Simulation summary

Bi4Mg2CaSr in I4mm, no. 107; r2SCAN+rVV10; absorption cross section per particle volume (C_abs/V) for a small sphere immersed in water, 400 to 700 nm 8.3 μm²/μm³; absorption cross section per particle volume (C_abs/V) for a small sphere immersed in water, 700 to 1350 nm 13 μm²/μm³
Zn5Ag4Pt in P4/mmm, no. 123; r²SCAN; distance between the nearest platinum and zinc atoms 2.65 Å; distance between the nearest silver and zinc atoms 2.76 Å
PtScSi in P-6m2, no. 187; r²SCAN; number of electrons in occupied 3d states per Sc atom 1.9; mean energy of the filled scandium 3d states measured from the Fermi level -2.74 eV; number of electrons in occupied 5d states per Pt atom 9.0; mean energy of the filled platinum 5d states measured from the Fermi level -4.11 eV; number of electrons in occupied 3p states per Si atom 3.1; mean energy of the filled silicon 3p states measured from the Fermi level -3.78 eV
Na2TlBiCl6 in R3; r2SCAN shifted to the HSE06 gap + spin-orbit coupling; E_onset (direct absorption, α = 1/μm) 3.39 eV; calculated offset of the absorption onset above the band gap 0.03 eV; E_onset (direct absorption, α = 10/μm) 3.63 eV; α_dir(589 nm) 0.00 per μm; photovoltaic efficiency limit of a 0.5 μm film from direct optical transitions 1.7 %
C11H7Co2N3O7 in P-1, no. 2; HSE; calculated direct band gap 3.77 eV
InZr2Sb3 in P-4m2, no. 115; r²SCAN; density of states at the Fermi energy 0.35 per eV per atom
ZrFeCoAl in F-43m; r²SCAN; mean atoms-in-molecules (AIM) charge on Zr 1.33 e; mean atoms-in-molecules (AIM) charge on Fe -1.13 e; mean atoms-in-molecules (AIM) charge on Co -1.30 e; mean atoms-in-molecules (AIM) charge on Al 1.11 e
CrN in P-6m2, no. 187; r²SCAN; bare conduction-electron plasma energy E_p 2.83 eV; ħω of the lowest plasmon 12.63 eV; α_s (opaque sample) 51 %; light transmittance τ_v of a 10 nm layer 26 %; interband ε_2 averaged over 800–2500 nm 21
Zr3Hf8 in R-3m, no. 166; r²SCAN; shortest Hf–Hf distance 3.14 Å; shortest Zr–Zr distance 3.18 Å
NpLi5N4 in Immm, no. 71; r²SCAN; mean atoms-in-molecules (AIM) charge on Li 0.87 e; mean atoms-in-molecules (AIM) charge on Np 2.27 e; mean atoms-in-molecules (AIM) charge on N -1.65 e
SnGaIn2Se6 in C2/c, no. 15; r2SCAN+rVV10; Se-4p N(E_F) per eV per Se atom 0.19
MgY2LaO in P4/mmm, no. 123; r²SCAN; number of electrons in occupied 5d states per La atom 2.5; mean energy of the filled lanthanum 5d states measured from the Fermi level -1.25 eV; number of electrons in occupied 4f states per La atom 0.1; mean energy of the filled lanthanum 4f states measured from the Fermi level -2.11 eV; number of electrons in occupied 4d states per Y atom 2.0; mean energy of the filled yttrium 4d states measured from the Fermi level -1.34 eV
Pd8As2S in C2/m, no. 12; r²SCAN; number of electrons in occupied 3p states per S atom 4.4; mean energy of the filled sulfur 3p states measured from the Fermi level -5.58 eV
PdCoNa2O4 in P2/m, no. 10; r2SCAN+U; mean atoms-in-molecules (AIM) charge on Na 0.87 e; mean atoms-in-molecules (AIM) charge on Co 1.51 e; mean atoms-in-molecules (AIM) charge on Pd 1.16 e; mean atoms-in-molecules (AIM) charge on O -1.10 e
C7H5Cl2NS in P21/c, no. 14; r2SCAN+rVV10; number of electrons in occupied 2p states per C atom 2.7; mean energy of the filled carbon 2p states measured from the valence band edge -5.32 eV; number of electrons in occupied 1s states per H atom 0.6; mean energy of the filled hydrogen 1s states measured from the valence band edge -6.41 eV; number of electrons in occupied 2p states per N atom 3.6; mean energy of the filled nitrogen 2p states measured from the valence band edge -6.70 eV
PuCuRbS3 in Cmcm, no. 63; HSE; calculated direct band gap 1.56 eV
Mg4ScCa in F-43m, no. 216; r²SCAN; incompressibility 39 GPa
Zn2Pt5Mg in I4/mmm, no. 139; r²SCAN; calculated E_g (with SOC) 0.00 eV
MoLa2O6 in I41/acd, no. 142; r²SCAN; effective mass of electrons in the (001) plane 2.1 mₑ
PtTe5 in Cmmm; r2SCAN+rVV10; imaginary part of the interband dielectric function at 0.5 eV 6.8; imaginary part of the interband dielectric function at 0.75 eV 13; imaginary part of the interband dielectric function at 1 eV 35; imaginary part of the interband dielectric function at 1.25 eV 32; imaginary part of the interband dielectric function at 1.5 eV 34; imaginary part of the interband dielectric function at 2 eV 26
PbLiRb2Br5 in Cmc21, no. 36; r2SCAN shifted to the HSE06 gap + spin-orbit coupling; E_onset (direct absorption, α = 1/μm) 3.40 eV; calculated offset of the absorption onset above the band gap 0.11 eV; E_onset (direct absorption, α = 10/μm) 3.90 eV; α_dir(589 nm) 0.00 per μm; photovoltaic efficiency limit of a 0.5 μm film from direct optical transitions 1.6 %
MnMgAc2O6 in Fm-3m, no. 225; r2SCAN+U; mean atomic volume 12 A^3/atom
VTiFrF6 in Imma, no. 74; r2SCAN+U shifted to the HSE06 gap; index of refraction for a-polarized light (589 nm) 1.81; refractive index n_b at 589 nm 1.76; refractive index n_c at 589 nm 1.96
Sn3CoFe2 in Cmmm, no. 65; r²SCAN; lightness (L*) 77; color coordinate a* 1; CIELAB yellow-blue coordinate b* 3; CIE 1976 a,b chroma 3